tetragonal ordered In0.8Ga0.2As [I4/m] / DFT (LDA) (remark: doubtful: it includes the strain energy of another functional's geometry) / E_f: -0.06 eV per atom
cubic TaRuCu4 [F-43m] / MACE-MPA-0 (machine-learned potential) / E_f: -0.02 eV per atom
cubic Ca6SnSiNF [F-43m] / DFT-PBEsol / E_f: -1.23 eV per atom
orthorhombic tungsten triselenide (WSe3) [Cmcm] / DFT-HSE06 (remark: doubtful: it includes the strain energy of another functional's geometry) / E_f: 0.09 eV per atom